{"formula": "amorphous ternary oxide containing gallium and zinc in a mole ratio of 5 to 1", "case": "Ga atom (bonded to 4 O; 3.00 Å from the defect) at an O vacancy (charge +2; the missing O was bonded to 3 Ga; nearest metals Ga at 1.9 Å, Ga at 2.2 Å, Ga at 2.3 Å, Ga at 3.0 Å and Ga at 3.5 Å)", "xc": "LAK on r²SCAN geometries", "remark": "such values missed their lab check; a learned potential made the glass", "⁷¹Ga quadrupole coupling constant (C_Q) [MHz]": -17.6}
{"formula": "the gas-phase protolysis WBr5 + CH3CH2OH → W(CH3CH2O)Br4 + HBr", "xc": "ωB97M-V//ωB97X-D3(BJ)", "Eckart tunneling correction factor for the highest transition state at 100 °C": 1, "Eckart tunneling correction factor for the highest transition state at 200 °C": 1, "Eckart tunneling correction factor for the highest transition state at 300 °C": 1, "Eckart tunneling correction factor for the highest transition state at 400 °C": 1}
{"formula": "amorphous Al2O3 with 7.2 OH per nm²", "case": "surface Al atom (bonded to 5 O, and to O of the adsorbate; 1.9 Å below the adsorbate-free surface's top heavy atom) beside intact adsorbed Hf(OEt)4, coverage 0.45 per nm²", "xc": "r²SCAN ΔSCF on r²SCAN+rVV10 geometries", "remark": "its lab check passed, but had no case like this; one small patch, and a learned potential made the glass; the surface is metastable, as it has a lower form; its calibration, in a metal, may not carry over; a bond of the surface opens", "EB(Al 2p3/2) (adsorbate-free surface E_vac = 0, calibrated to one experimental line) [eV]": 79.38}
{"formula": "amorphous ternary oxide containing indium and zinc in a mole ratio of 5 to 1", "case": "Zn atom (neighbours O at 1.89, 2.02, 2.03 and 2.05 Å; nearest metal In at 2.77 Å; 1.33 Å from the defect) at an O vacancy (charge +2; the missing O was bonded to 3 In and 1 Zn; nearest metals Zn at 1.3 Å, In at 2.3 Å, In at 2.4 Å, In at 2.9 Å and Zn at 3.2 Å)", "xc": "DFT (r2SCAN)", "remark": "such values missed their lab check; a learned potential made the glass; includes a lasting rearrangement of the glass", "⁶⁷Zn quadrupole coupling C_Q (eQV_zz/h) [MHz]": -24.1, "ηQ": 0.34}
{"formula": "amorphous Sc₂O₃ network", "case": "one Kr atom, at one cell's bottleneck, in a ring of 5 Sc and 5 O atoms, centred 1.29 Å from the nearest atom of the undisturbed glass, closest contact Kr to O 2.54 Å", "xc": "r²SCAN on r²SCAN+rVV10 geometries", "remark": "not checked against measurements; a learned potential made the glass; bonds of the glass change; a lower path may be missing", "Ea for permeation (highest transition state on the easiest route through the glass vs. the free gas) [eV]": 6.25, "diffusion energy barrier ΔE_diff (top of the easiest pathway through the glass, with the lowest-energy site as zero) [eV]": 3.02}
{"formula": "amorphous In-Ga-Zn oxide (In:Ga:Zn = 3:1:1)", "case": "O atom (bonded to 4 In and 1 Zn; 2.60 Å from the defect) at an O vacancy holding one H (charge -1; as H on metal; the missing O was bonded to 2 In and 2 Zn; nearest metals Zn at 1.7 Å, Zn at 1.9 Å, In at 2.4 Å, Zn at 2.5 Å and Ga at 3.2 Å)", "xc": "DFT (r2SCAN)", "remark": "not checked against measurements; a learned potential made the glass; it may ionize in a larger cell; metals trap two of the electrons, and in HSE06 such forms are almost never as stable as charge +1; includes a lasting rearrangement of the glass; without the cell's charged background, about 0.2 eV higher per unit of positive charge; with the core hole its sign may differ", "initial-state O 1s core-level binding energy shift relative to the O average in the defect-free film [eV]": -0.51, "defect-induced initial-state shift in the O 1s binding energy of the same atom [eV]": 0.03}
{"formula": "C dangling bond with three Si back bonds near the interface of SiO₂ on 4H-SiC{0001} polar faces", "case": "0.8 Å into the 4H-SiC from interface 2, the C face, (000-1), of 4H-SiC against SiO2, total charge 0, reaction: C-H + HF → C-F + H2", "xc": "RPBE", "remark": "one path at one site in one model; an end point may not be fully relaxed; not checked against measurements", "activation energy of the forward reaction [eV]": 5.14, "energy of the transition state relative to the final state [eV]": 2.99, "ΔE_rxn [eV]": 2.15}
{"formula": "hydroxylated β-Ga₂O₃(010) with a terminal-OH coverage of 5.8 per nm² and a bridging-OH coverage of 5.8 per nm²", "case": "reaction O-H* + AlMe3 → O-AlMe2* + CH4 (first ligand exchange), slab model with a 1.37 nm² lateral cell", "xc": "ωB97M-V//r²SCAN+rVV10", "remark": "r2SCAN+rVV10 missed its lab check on barriers", "barrier height referenced to the adsorbed state [eV]": 0.67, "transition state energy with respect to the isolated reactants [eV]": -0.86, "ΔE‡_rev (adsorbed products) [eV]": 2.40}
{"formula": "Si self-diffusion along the Σ3 (112)[1-10] symmetric tilt grain boundary in diamond-cubic Si", "case": "charge 0", "xc": "DFT (PBEsol)", "remark": "not checked against measurements; a filled level lies in the conduction band, so the defect's own charge may not be the cell's", "Si SIA migration energy along [111̄] [eV]": 1.11}
{"formula": "cubic rhodium aluminide (RhAl)", "sg": "Pm3̄m, cubic", "case": "argon trapped by the aluminum vacancy", "xc": "PBEsol on rescaled r²SCAN geometries", "remark": "not checked against measurements; the small cell strains the interstitial, raising its energy", "common logarithm of the vacancy content per matrix atom that puts half of the Ar in Ar–vacancy complexes at 100 °C": -93.5, "common logarithm of the vacancy content per matrix atom that puts half of the Ar in Ar–vacancy complexes at 400 °C": -51.6, "common logarithm of the vacancy content per matrix atom that puts half of the Ar in Ar–vacancy complexes at 800 °C": -32.2}
{"formula": "InAlP2 (P-4m2) with S on 6.25% of the P sites (1.4×10²¹ cm⁻³)", "case": "ordered alloy, periodic array of neutral dopants, at the undoped r2SCAN lattice, no spin-orbit coupling", "xc": "HSE06 on r²SCAN geometries", "remark": "this method missed its lab check; the Fermi level is uncertain; the sampled k-points may miss some valleys", "Fermi level position with respect to the valence band edge (EF − Ev) [eV]": 2.673}
{"formula": "amorphous SiO2 with 4.1 OH per nm²", "case": "N atom (in C10H31N5Ta; bonded to H, 2 C and Ta) of reacted Ta(NMe2)5 (turned into C10H31N5Ta (with H from the slab, on O)), coverage 0.69 per nm²", "xc": "PBEsol ΔSCF on r²SCAN+rVV10 geometries", "remark": "not checked against measurements; one small patch, and a learned potential made the glass; the surface is metastable, as it has a lower form; other products may be lower", "shift of the N 1s binding energy relative to N bonded to 2 C and Ta in gaseous Ta(NMe2)5, mean over 5 alike atoms [eV]": 1.88}